DFT results

Calculations on hexagonal ZrCo5 (P6/mmm) with PBEsol yield a DOS near E_F (about ±0.2 eV) of 1.478 states/eV per atom, a spin polarization near the Fermi level of -67.47 %, a Voigt–Reuss–Hill shear modulus of 79.82 GPa, a polycrystalline Young's modulus (Hill) of 211.9 GPa, a largest atomic spin magnetic moment of 1.466 μB and an energy relative to the F-43m phase of 21.82 meV/atom.
Calculations on NbV4Co (F-43m) with AM05 yield a DOS near E_F (about ±0.2 eV) of 1.258 states/eV per atom, a spin polarization near the Fermi level of 4.39 % and a largest atomic spin magnetic moment of 1.354 μB.
Calculations on monoclinic TiPtTe4 (P2/m) with OFR2 yield a DOS near E_F (about ±0.2 eV) of 0.559 states/eV per atom.
With WC, we obtain for orthorhombic NiGe ((001) in-plane biaxial strain of +2%) a DOS near E_F (about ±0.2 eV) of 0.284 states/eV per atom.
With rev-vdW-DF2, we obtain for trigonal HfNbS3Te (P3m1) (+0.75% strain applied along the [1-100] axis) (remark: doubtful) a DOS near E_F (about ±0.2 eV) of 0.583 states/eV per atom.
With r2SCAN+SOC, we obtain for tetragonal TaRe2Ga (P4/mmm) (in the unit cell of TaMn2Ga) a DOS near E_F (about ±0.2 eV) of 0.669 states/eV per atom.
With N12, we obtain for hexagonal Ti2SnN (P6_3/mmc) ((0001) in-plane biaxial strain of +1%) a DOS near E_F (about ±0.2 eV) of 0.712 states/eV per atom, a ΔE vs. the undeformed cell of 2.139 meV/atom and a mean in-plane stress (negative in compression) of 2.864 GPa.
With r2SCAN, we obtain for hexagonal Ni3Sn a DOS near E_F (about ±0.2 eV) of 0.585 states/eV per atom.